First-principles data

LDA predicts that IrCoAl2 (space group P4/mmm) (+2.4% uniaxial strain along [100], other dimensions held) has a mean density of states in a window of roughly ±0.2 eV centred on E_F of 0.380 states/eV per atom, an avg. Fermi velocity v_F of 3.433 10⁵ m/s and a largest on-site spin moment of 0.000 Bohr magnetons.

SevenNet-0+D3(BJ) (machine-learned potential) predicts that Hf2ZrTiO8 (space group P2/m) (+1.5% uniaxial strain along [001], other dimensions held) has a strain-induced change in total energy of 2.117 meV per atom and a uniaxial tensile stress (negative in compression) of 3.701 GPa.